Computed values

HSE06 predicts that Pca21-phase ZrO2 with magnesium on 3.12% of its cation sites, 1.56% of its O sites vacant to compensate and a further 1.56% vacant without compensation (cell and ions relaxed to zero stress, single Zr31MgO62 SQS cell, single-domain state, 1 along the long axis, 3 along P measured from the fluorite phase) (remark: not checked against measurements) has a C44 of 81 GPa, a C55 of 71 GPa and a C66 of 108 GPa.

r²SCAN+rVV10 gives polar orthorhombic (Pca21) ZrO2 with La on 9.38% of the cation sites and V on 9.38% of the cation sites (stress-free, one quasi-random Zr26La3V3O64 cell, single domain, axis 1 the long one and 3 along the polarization as counted from fluorite) (remark: not checked against measurements; the polar phase is strongly distorted) a C44 of 59 GPa, a C55 of 32 GPa and a C66 of 64 GPa.